compound, space group, system, functional, remark, result
In2ZnSeS3, Cm, -, HSE06, -, mean atomic volume 25.1 Å³ per atom
MoMgF6, C2/m, "sheet, 1L", HSE06+D3, -, cleavage energy 0.22 J/m^2
CdTe, Pnma, "(001) surface, 11.5 Å film", r²SCAN, -, γ_surf 0.14 J/m^2
Ni4Fe3 (010) surface, Immm, 8.8 Å thick, LDA, -, density of states N(E) averaged over approximately EF ± 0.2 eV 1.111 states/eV per atom; DOS spin polarization near EF -66.15 %; maximum atom-resolved spin moment 2.896 μ_B
MoWNb2, -, "(110) film, thickness ≈ 9 Å", HSE06, -, density of states N(E) averaged over approximately EF ± 0.2 eV 0.581 states/eV per atom
CaLiN, P42/mmc, "V_Ca^{0} center, 24 atoms per supercell", HSE06, doubtful, net μ_spin per cell 2 μ_B
DyNiSb2, P4/nmm, "(100) surface, 4.3 Å film", GGA-PBEsol, -, net magnetic moment μ 1.15 μ_B/atom
Al3RhNb2, P63/mmc, -, GGA-PBEsol, -, mean atomic volume 15.2 Å³ per atom
Sn4PdRhCa2, Amm2, "Rh_Sn^{0} center (next to 5 Ca, 2 Pd, 1 Rh and 4 Sn), 32 atoms per supercell", HSEsol, -, density of states N(E) averaged over approximately EF ± 0.4 eV 0.338 states/eV per atom
GaPtLa2 (100) surface, P21/m, 17.1 Å thick, r²SCAN, -, γ_surf 0.92 J/m^2
GaIrTiCa, F-43m, -, r²SCAN, -, isotropic Poisson ratio (VRH) 0.333; longitudinal wave speed cL in a polycrystal 4.777 km s⁻¹; vt (polycrystal) 2.388 km s⁻¹; Debye temperature from elastic constants 312.8 K
Hf8SbAs3, Amm2, -, PET-MAD-S 1.6 (machine-learned potential), -, "frequency of the highest optical mode at Γ in the computed cell 228.6 cm-1; energy of mixing ΔE_mix (reference states: Hf2As and Hf2Sb, both in space group I4/mmm) 18.58 meV atom⁻¹"
Y4NbN5, I4, "(110) surface, 15.8 Å film", HSE06, -, WF 2.40 eV
ZnC4H4O4, C2, "N_C center (3-fold site), 1/16 substitution", GGA-PBEsol, -, calculated highest occupied to lowest unoccupied eigenvalue gap 1.121 eV
Al3Nb2Hf4C3, C2/c, "In_Al center (site 2 of 2), 1/6 substitution", LDA, doubtful: it includes the strain energy of another functional's geometry, substitutional energy 0.04 eV
Ta4Ir, I4/m, -, GGA-PBEsol, -, density of states N(E) averaged over approximately EF ± 0.2 eV 0.587 states/eV per atom
SnCu2Sc2 (110) surface, Cmmm, 11.9 Å thick, r²SCAN, -, WF 3.37 eV
ZnRh2La2, C2/c, -, r²SCAN, -, density of states N(E) averaged over approximately EF ± 0.2 eV 0.537 states/eV per atom
AcFBrI, R3m, "sheet, 3 layers", r2SCAN+D3(BJ)+SOC, doubtful, E_vac − E_VBM 6.43 eV
AuPt2, I4/mmm, -, r2SCAN+SOC, doubtful: it includes the strain energy of another functional's geometry, enthalpy of formation 0.05 eV/atom
NiIrCr (010) surface, P21/m, 10.4 Å thick, TM, -, WF 5.26 eV
Zr3Hf4C7, Cm, "Si_C center (site 4 of 7), 1/21 substitution", r2SCAN+D3(BJ), doubtful: it includes the strain energy of another functional's geometry, substitutional energy 2.86 eV
YNiCuSi2, I-4m2, "neutral Cu-on-Ni antisite, 25-atom cell", r²SCAN, -, density of states N(E) averaged over approximately EF ± 0.4 eV 0.344 states/eV per atom
CdLiBO3 (001) surface, P-1, 11.0 Å thick, HSE06, -, mean nearest-neighbor separation 1.589 Å; distance between the top and bottom atomic planes of the slab 8.976 Å; shortest interatomic distance 1.363 Å
Hf5N4, R-3m, -, GGA-PBEsol, -, calculated electronic band gap 0.00 eV
InAuMgCa (110) surface, C2/m, 4.1 Å thick, r2SCAN+SOC, doubtful, density of states N(E) averaged over approximately EF ± 0.2 eV 0.699 states/eV per atom
BaMg3, P63/mmc, "(0001) surface, 8.0 Å film", r2SCAN+rVV10, -, density of states N(E) averaged over approximately EF ± 0.2 eV 0.945 states/eV per atom
Al2CuY, C2/m, "V_Al^{0} center, 36 atoms per supercell", r2SCAN+rVV10, -, density of states N(E) averaged over approximately EF ± 0.4 eV 0.497 states/eV per atom
FePt2Ni2, R3m, "(11-20) surface, 6.6 Å film", optB88-vdW, -, WF 4.54 eV
Ag5Pd (100) surface, Cmmm, 8.1 Å thick, r²SCAN, -, density of states N(E) averaged over approximately EF ± 0.2 eV 0.256 states/eV per atom
Ir3MnLa2, R-3m, "Ru_Ir center, 1/12 substitution", GGA-PBEsol, -, substitutional energy 0.97 eV
La5AgZn4, -, "(110) film, about 8 Å thick, with Cu for the outermost Ag", HSE06, -, WF 3.07 eV